DFT results

Q: What does LDA give for antipolar orthorhombic (Pbca) Hf0.5Zr0.5O2 doped with 6.25 cat.% Ti (epitaxially strained to the (111) plane of the polar phase at -2% biaxial strain, in its own lowest-energy orientation, single Hf15Zr15Ti2O64 SQS) (remark: not checked against measurements)?
A: The energy above the polar Pca2_1 film is -22.1 meV per formula unit.

Q: What does PBEsol + Boltzmann transport with a constant mean free path give for tetragonal SnAuCu (I4/mmm) (r²SCAN geometry) (remark: the same calculation in r2SCAN missed its lab check)?
A: The 295 K ordinary Hall coeff. (low field, B along a, − for electrons, + for holes) is -0.339 ×10⁻¹⁰ m³/C, the low-field ordinary R_H (295 K, H ∥ c) is -0.328 ×10⁻¹⁰ m³/C and the direction-averaged ordinary low-field Hall coefficient R_H at 295 K (negative for electrons) is -0.335 ×10⁻¹⁰ m³/C.